Computed values

Compound; Symmetry; Case; Method; Remark; Work function [eV]
hafnium cobalt nitride Hf2CoN2; I4/mmm; (001) face, 11.6 Å thick film; HSE06 hybrid DFT; doubtful: the cells may be in different spin or electronic states, so their differences needn't come from the stated change; 2.51
cobalt germanide CoGe2; C2/m; (100) face, 3.6 Å thick film; SOGGA; -; 4.09
zirconium nickel antimonide Zr2Ni2Sb; -; (100) surface slab, ≈10-Å-thick layer with the outermost Ni substituted by Au, indices in the ordered crystal's lattice basis; rMS-RPBEl; -; 3.95
strontium silver gallium germanide SrAg2GaGe; I4mm; (100) face, 6.7 Å thick film; PBEsol+D3(BJ); -; 3.83
Ca4Ag2Ga; R-3m; (10-11) surface, 8.8 Å film; r2SCAN meta-GGA; -; 2.71
TiRh intermetallic; -; (001) surface slab, ≈8 Å thick, Rh → Au substitution at the outermost Rh sites; DFT (PBEsol); -; 4.47
AuGa; P63/mmc; (11-20) surface, 9.6 Å film; vdW-DF3-opt1; -; 4.62
TiAgIn intermetallic; P63/mmc; (11-20) face, 9.3 Å thick film; DFT (PBEsol); -; 4.52